First-principles data

Compound & Symmetry & System & Theory & Remark & Result \\
\hline
cubic Y2O3 & Ia-3 & Bi on Y's site, charge -2, on the Y site with 6 O at 2.25 to 2.33 Å & r²SCAN & - & Bader charge of O (one atom 2.2 Å from the defect's centre) -1.40 e; Bader charge of O (one atom 2.3 Å from the defect's centre) -1.40 e; Bader charge of O (one atom 2.5 Å from the defect's centre) -1.42 e; Bader charge of O (one atom 2.7 Å from the defect's centre) -1.44 e; Bader charge of O (one atom 3.1 Å from the defect's centre) -1.44 e; Bader charge of O (one atom 3.4 Å from the defect's centre) -1.43 e \\
θ-Al2O3 & C2/m & Ga on Al's site next to a vacancy of Al, charge -2, spin 1/2, on the Al site with 4 O at a mean 1.77 Å and the Al site with 4 O at a mean 1.77 Å, about C1 symmetry, nucleus: Ga with 4 O at 1.82 to 1.88 Å, part of the defect, 6.04 Å from the atom with the most spin & PBEsol on HSE06 geometries & the isotropic part lacks core polarization & isotropic ⁶⁹Ga hyperfine coupling a -1.03 MHz; axial ⁶⁹Ga hyperfine coupling b (A∥ = a + 2b) 0.09 MHz \\
monoclinic hafnium dioxide & P21/c, No. 14 & Sr replacing Hf (Sr_Hf), defect charge -1, electron spin 1/2, point symmetry ~C1 & PBEsol on HSE06 geometries & this charge is never the stable one & net spin on all the Hf atoms -0.01 electrons; net spin on all the O atoms 1.00 electrons; net spin on all the Sr atoms 0.02 electrons \\
BaTiO3–BaSnO3 perovskite superlattice with (110) orientation & - & 3 and 1 cation planes in turn, stress-free, space group Pmm2, pseudocubic axes a ≤ b & GGA-PBEsol & the same calculation in PBEsol on the r2SCAN+rVV10 structure missed its lab check & optical permittivity along a 5.75; optical permittivity along b 5.75; optical permittivity along c 5.28 \\
amorphous Si2N2O surface with 1.7 NH2/nm², 3.4 OH/nm² and 3.4 NH/nm² & - & etch step (*N)(*O)2Si(NH2) + HF(g) + HF(g) → (*N)(*O)SiF(NH2) + *OH + HF(g) (HF breaking the Si-O back bond, with a second HF as the proton's relay), Si site, starting coordination 2 O (1.63, 1.64 Å) + 2 N (1.71, 1.72 Å), rupture of the 1.63 Å bond, lateral cell area 1.18 nm² & rev-vdW-DF2//r²SCAN+rVV10 & not checked against measurements; a better way to the gas may need less; its edge-sharing tetrahedra may be unusually reactive; one patch of a glass that a learned potential made; one site of one small amorphous model; the surface is metastable, as it has a lower form & desorption energy of the gaseous product 0.65 eV \\
cleavage of the Si–N bond in the silicon nitride model cluster SiF3-NHSiH3 by aqueous HF2⁻ in the presence of NH4⁺ & - & 3 additional explicit water molecules, 1 M preassociated etchant, associative pathway & ωB97M-V/SMD//B3LYP-D4 & this method missed its lab check; in ωB97M-V/SMD it lies below a neighboring minimum, so is no barrier from that side & Gibbs energy of the third transition state relative to the separated reactants (Si-O forms, 25 °C) -10.0 kJ/mol \\
amorphous GaZnO_x (Ga/Zn = 5/1) & - & Ga atom (bonded to 5 O; 3.51 Å from the defect) at interstitial H (charge -1; as H on metal; nearest metals Ga at 1.5 Å, Zn at 2.0 Å, Ga at 3.0 Å, Ga at 3.3 Å and Ga at 3.3 Å) & LAK on r²SCAN geometries & such values missed their lab check; a learned potential made the glass; usually not the lowest form at this charge; includes a lasting rearrangement of the glass & quadrupole coupling C_Q of ⁷¹Ga 7.4 MHz \\
SrO & Fm-3m & (210) surface, 16.2 Å slab, with a stepped cut in a cell of 5.16 × 11.54 Å, for the O atom 1.11 Å below the outermost atom & r²SCAN & may depend on the slab's thickness & Bader charge -1.53 e; shortest O-Sr distance 2.42 Å \\